[DD-RSH-CAM] CdTe, ruthenium substituting for cadmium (RuCd): Ru–Te nearest-neighbour bond length for charge -1 = 2.73 Å, Ru displacement from the ideal lattice site, charge state -1 = 0.06 Å